formula; system; theory; remark; transition level above valence band of 4H-SiC (+3/+1) [eV]; transition level above valence band of 4H-SiC (+2/+1) [eV]
H at an O vacancy near the interface of SiO2 with the polar faces of 4H-SiC; 3.1 Å into a-SiO2 from interface 1 (a-SiO2 on Si-face (0001) 4H-SiC); r²SCAN; "one site in one model; one charge is only metastable; the passivant doesn't stay bonded at the defect; the same calculation in HSE06 missed its lab check"; -0.66; -1.46